Within r2SCAN, a bromine-on-selenium substitution (BrSe) in KLi$_2$SbSe$_4$ (space group No. 121) (1 out of 16) is found to have a substitution energy of -0.36 eV.
Within r2SCAN+D3(BJ), a zinc-on-silver substitution (ZnAg) in CaAg$_2$S$_2$ (space group No. 164) (1 out of 18) is found to have a substitution energy of 0.45 eV.
Within r2SCAN, a chromium-on-manganese substitution (CrMn) in Ca$_3$Mn$_2$O$_7$ (space group No. 36) (1 out of 8) (remark: not the ground state; doubtful) is found to have a substitution energy of -0.15 eV.
Within HSE06, a carbon-on-nitrogen substitution (CN) (next to 4 Sc and 2 Zr) in Sc$_3$ZrN$_4$ (space group No. 65) (1 out of 16) is found to have a substitution energy of 2.28 eV.